Computed values

1. monoclinic WTaSe$_{3}$S (#6), (001) plane strained biaxially by +1.5%: r²SCAN+D3(BJ) (remark: without LO-TO splitting) highest Γ-point phonon frequency 360 1/cm
2. orthorhombic Ga$_{4}$PAsSb$_{2}$ (#25): GGA-PBEsol (remark: without LO-TO splitting) highest Γ-point phonon frequency 320 1/cm
3. tetragonal Rh$_{4}$W (#139): GGA-PBEsol (remark: without LO-TO splitting) highest Γ-point phonon frequency 243 1/cm
4. chalcopyrite TlCuTe$_{2}$, (001) plane strained biaxially by -0.5%: PET-MAD-S 1.6 (machine-learned potential) (remark: without LO-TO splitting) highest Γ-point phonon frequency 180 1/cm
5. PbGeO4 (Pnc2): PET-MAD-S 1.6 (machine-learned potential) (remark: without LO-TO splitting) highest Γ-point phonon frequency 722 1/cm
6. hexagonal CoAuS$_{2}$ (#194): r²SCAN (remark: without LO-TO splitting) highest Γ-point phonon frequency 437 1/cm
7. monoclinic ordered CdSe$_{0.25}$Te$_{0.75}$ (#6), (001) plane strained biaxially by -1.5%: r²SCAN (remark: without LO-TO splitting) highest Γ-point phonon frequency 177 1/cm
8. rhombohedral Li$_{4}$BaAs$_{2}$ (#166): r²SCAN (remark: without LO-TO splitting) highest Γ-point phonon frequency 401 1/cm
9. orthorhombic AlNiTa (#74): PET-OMat-S (machine-learned potential) (remark: without LO-TO splitting) highest Γ-point phonon frequency 508 1/cm
10. tetragonal Al$_{4}$NPAs$_{2}$ (#111), (001) plane strained biaxially by +2%: PET-MAD-S 1.6 (machine-learned potential) (remark: without LO-TO splitting) highest Γ-point phonon frequency 489 1/cm
11. cubic AlZnCuTi (#216): HSE (remark: without LO-TO splitting) highest Γ-point phonon frequency 267 1/cm
12. trigonal GePb$_{2}$ (#156): GGA-PBEsol (remark: without LO-TO splitting) highest Γ-point phonon frequency 188 1/cm